DFT results

When In$_{2}$GaAlO$_{6}$ (P$\bar{6}$m2, No. 187) is calculated with PBEsol, the polycrystalline shear modulus in the Voigt-Reuss-Hill approximation is 83.27 GPa, the Hill Young's modulus E$_{H}$ is 218.2 GPa, the single-crystal elastic constant C11 is 289.3 GPa and the single-crystal elastic constant C12 is 152.5 GPa.

When a neutral Ge vacancy (site 1 of 3) in Si4Ge3Sn (Pm) (under +0.75% of biaxial strain in the (100) plane (on the ordered crystal's own axes), 32-atom cell) is calculated with PBE, the calculated gap between the highest occupied and lowest unoccupied levels is 0.000 eV.

When a neutral In vacancy in InGaSbAs (P3m1, No. 156) (36 atoms/cell) is calculated with PBE, the average outward breathing displacement of the defect's nearest neighbours is -0.317 angstrom and the largest displacement of a host atom is 0.379 angstrom.

We ran LDA on SrBiO$_{2}$Cl (Cmcm, No. 63) and found that its ΔH$_{f}$ is -2.33 eV atom⁻¹.

When HfTa$_{3}$O$_{8}$ (I4/mmm, No. 139) is calculated with PBEsol, the calculated band gap E$_{g}$ is 0.00 eV.

When the (001) face of InBi (P4/nmm, No. 129) (4.9 Å thick layer) is calculated with LDA (remark: doubtful), the density of states within about 0.2 eV of the Fermi energy is 0.293 states/eV per atom.

We ran PBE on the (010) face of InGa$_{2}$Sb$_{3}$ (Cm, No. 8) (6.7 Å thick layer) and found that its specific surface energy is 0.43 J/m².

We ran PET-OMat-S+D3(BJ) (machine-learned potential) on a neutral S vacancy (next to 1 Pt and 2 Sn) in SnPtS$_{4}$ (P2/m, No. 10) (24-atom supercell, referenced to the pure elements) and found that its defect formation enthalpy ΔH$_{f}$ is 1.97 eV.

When the (100) face of TaVO$_{5}$ (Pmn2$_{1}$, No. 31) (5.6 Å thick layer) is calculated with PBE, the IP is 6.38 eV.

When MoN (I4/mmm, No. 139) is calculated with PBEsol, the density of states within about 0.2 eV of the Fermi energy is 0.498 states/eV per atom.

We ran mBJ on Al replacing Sn in ZnSnO$_{3}$ (R32, No. 155) (substitution level 1/8) and found that its net spin magnetic moment per cell is 1 Bohr magnetons and its maximum site-projected spin moment is 0.155 Bohr magnetons.

We ran PW91 on the (110) surface of Ta2NbRu3 (P4/mmm) (4.3 Å film) (remark: doubtful: it includes the strain energy of another functional's geometry) and found that its specific surface energy is 2.38 J/m².

When Zr$_{3}$Cu$_{4}$Si$_{2}$ (P31m, No. 157) is calculated with LDA, the density of states within about 0.4 eV of the Fermi energy is 0.412 states/eV per atom.

When the (11$\bar{2}$0) face of bromellite (BeO) (10.8 Å thick layer) is calculated with PW91, the electron affinity (EA) is 1.35 eV. In experiments on BeO (P63mc), the electron affinity is 1.5 eV.

We ran r2SCAN on the (10$\bar{1}$0) face of NaBaP (P$\bar{6}$2m, No. 189) (6.8 Å thick layer) and found that its electron affinity (EA) is 1.78 eV.

When a (110) film of FeRh (about 8 Å thick, with Ti for the outermost Fe) is calculated with r2SCAN, the magnetization M is 0.98 μB per atom.